[r²SCAN] amorphous indium-gallium oxide (1:2 In:Ga), O atom (bonded to 3 In and 1 Ga; 2.69 Å from the defect) at an O vacancy holding two H (charge 0; as two H on metals; the missing O was bonded to 1 In and 2 Ga; nearest metals Ga at 2.0 Å, Ga at 2.2 Å, In at 2.3 Å, Ga at 2.8 Å and Ga at 3.5 Å) (remark: such values missed their lab check; a learned potential made the glass): ¹⁷O NMR quadrupolar coupling parameter C_Q = 2.17 MHz, EFG asymmetry parameter η = 0.69
[r2SCAN-D4/SMD//B3LYP-D4] Hf(OH)3–OHf(OH)3 + H2O (aqueous Hf–O cleavage, HfO2 cluster model), without additional explicit water molecules, etchant 1 mol L⁻¹, hydrolysis route (remark: this method missed its lab check; includes the metal's uptake of water; the metal may hold too few waters; forms with a further bridge, which can be much lower, were left out): Gibbs energy change ΔG for forming the prereaction complex from the separated reactants at 25 °C = -19.3 kJ/mol, ΔG(separated reactants → TS) at 25 °C for Hf–O rupture = 30.7 kJ/mol, Gibbs free energy of the product complex relative to the separated reactants at 25 °C = 27.8 kJ/mol
[GGA-PBEsol] Mg atom at the [1-210]-axis symmetric tilt grain boundary on the (20-21) plane of hcp Ru, one solute per 0.72 nm² of boundary area (remark: the same calculation in r2SCAN missed its lab check): min E_seg vs. substitutional solute in bulk Ru (E_seg < 0: segregation favored) = -1.00 eV
[r²SCAN] amorphous gallium-zinc oxide (2:1 Ga:Zn), Ga atom (neighbours O at 1.81, 1.84, 1.84 and 1.89 Å; nearest metal Zn at 2.87 Å; 3.58 Å from the defect) at interstitial H (charge +1; as a hydroxyl; nearest metals Zn at 2.4 Å, Ga at 2.4 Å, Ga at 2.6 Å, Zn at 2.6 Å and Ga at 2.8 Å) (remark: such values missed their lab check; a learned potential made the glass; includes a lasting rearrangement of the glass): ⁷¹Ga quadrupolar coupling constant C_Q = 18.5 MHz, EFG asymmetry parameter η = 0.12
[r2SCAN + one-dimensional multiphonon theory with HSE06 coupling] m-HfO2, (W_Hf–V_O) defect complex, at the O site with 3 Hf neighbors (average distance 2.08 Å), spin moment 3 μB in the -1 charge state and 2 μB in the -2 charge state (remark: the spin is unsure; the carrier changes its orbital on the way; from an extrapolated curve; other routes probably dominate; such values missed their lab check badly, and real capture can be far faster): direct MPE electron capture cross section at 300 K (initial charge -1) = 6.6e-19 cm²
[binary-encounter-Bethe (BEB) theory on G0W0 levels//ωB97X-D3(BJ)] gaseous AlH(tBu), name: (tert-butyl)hydridoaluminium (remark: not checked against measurements): electron energy at the peak of the ionisation cross section = 64 eV
[rev-vdW-DF2] Mo/Si-terminated tetragonal MoSi2(110) with adsorbed cyclo[CH(SiCl2)CHCHCHCH]: Si-C bond length of the adsorbed species = 1.94 Å, longest C-C bond length in the adsorbate = 1.55 Å
[r²SCAN] 4H-SiC (P63mc) with S on 1.56% of the Si sites (7.6×10²⁰ cm⁻³), periodic array of neutral dopants, site beside 4 C (hexagonal), at the undoped r2SCAN lattice, site symmetry m, no spin-orbit coupling (remark: not checked against measurements; another form is close in energy, and other methods may prefer it; one dopant per cell can't show mixed charge states): number of itinerant carriers in the host bands per dopant = 0.00
[transition-state theory on r2SCAN+rVV10] LaAlO3 in non-crystalline form, reaction Al-O + NH3 → Al-NH2 + H-O of one molecule with one Al-O bond, local environment of one typical 1.81 Å bond: 4 O around the attacked Al, 2 Al and 2 La around the departing O, with angles of 94°, 97° and 158° to the bond at the latter (remark: not checked against measurements; a learned potential made the glass; other bonds change too; the search is unsure in glasses with a metal; rough, as the saddle's unstable mode wasn't resolved; the attacked bond doesn't fully break; no tunnelling or back reaction): common logarithm of the rate per bond in s⁻¹ at sorption equilibrium with 1 bar of gas at 400 °C = -11.9, common logarithm of the rate per bond in s⁻¹ at sorption equilibrium with 1 bar of gas at 900 °C = -4.8
[BEEF-vdW on rescaled rev-vdW-DF2 geometries] substitutional Sc at a site 2.2 Å below the Nb(110) surface (remark: the same calculation in rev-vdW-DF2 missed its lab check on pure metals): Sc_Nb defect formation energy with chemical potentials from solid Sc and solid Nb = 0.64 eV, energy of segregation from the corresponding site 4.6 Å deep to this site (negative if favorable) = 0.05 eV
[r2SCAN on HSE06 geometries] low quartz (SiO2), (Al_Si–S_O) defect complex, charge 0, spin 1/2, about C1 symmetry, nucleus: Si with 3 O at 1.59 to 1.60 Å and 1 S at 2.12 Å, 2.12 Å from the atom with the most spin: Voronoi spin population of the atom = 0.003 electrons
[r²SCAN] amorphous InGaZnO_x (In/Ga/Zn molar ratio 1/2/1), O atom (bonded to 2 Ga and 2 Zn; 3.38 Å from the defect) at an O vacancy holding two H (charge +2; as one H on metal and a hydroxyl; the missing O was bonded to 2 Ga and 1 Zn; nearest metals Ga at 1.7 Å, Zn at 2.1 Å, Ga at 2.9 Å, Ga at 3.1 Å and Zn at 3.3 Å) (remark: not checked against measurements; a learned potential made the glass; includes a lasting rearrangement of the glass; without the cell's charged background, about 0.2 eV higher per unit of positive charge; with the core hole its sign may differ): initial-state chemical shift of the O 1s binding energy from its mean in the defect-free film = 0.07 eV, O 1s BE shift (initial state only, same atom, defective minus pristine) = 0.27 eV
[r2SCAN ΔSCF on r2SCAN+rVV10 geometries] pristine hexagonal La2O3(0001), surface O atom (bonded to 3 La, and to C of the adsorbate; 0.4 Å above the adsorbate-free surface's top heavy atom) beside intact adsorbed hexafluoroacetylacetone (enol), coverage = 0.83/nm2 (remark: its lab check passed, but had no case like this; a little less sure, as it converged slowly): O 1s binding energy (referenced to the vacuum level of the adsorbate-free surface, calibrated to one measured line) = 535.69 eV
[GGA-PBEsol] diffusion of the interstitial O along the coincidence interface of tetragonal MoSi2(110) with Ru(0001), matched at 7:19 surface cells, rotated by 4.2°, Ru strained by 1.6% and 1.3% (remark: the same calculation in r2SCAN missed its lab check; an idealized interface): ΔE_seg (reference: same defect in bulk MoSi2, negative = segregation favored) = -1.50 eV
[HSE] alpha-Al2O3 (space group R-3c), Ga on Al's site next to a vacancy of Al, charge -2, spin 1/2, about C1 symmetry, nucleus: Al with 6 O at 1.86 to 1.94 Å, 1.89 Å from the atom with the most spin (remark: the isotropic part lacks core polarization): isotropic component of the aluminum-27 hyperfine interaction = -19.7 MHz, ²⁷Al dipolar hyperfine coupling b (A∥ = a_iso + 2b) = 1.10 MHz
[HSE] wurtzite AlN, (C_N–Zn_Al) defect complex, charge -1, spin 1/2, about C3v symmetry, nucleus: N with 3 Al at 1.85 to 1.86 Å and 1 Zn at 2.00 Å, 3.3 Å from the atom with the most spin, mean of 3 alike: isotropic ¹⁴N hfcc = 4.72 MHz, ¹⁴N anisotropic hyperfine constant b (A∥ = a + 2b) = 2.30 MHz, ¹⁴N nuclear quadrupole coupling constant = 0.59 MHz, EFG asymmetry parameter η = 0.57, Voronoi spin population of the atom = 0.042 electrons, s contribution to the site's PAW-sphere spin magnetisation = 0.002 electrons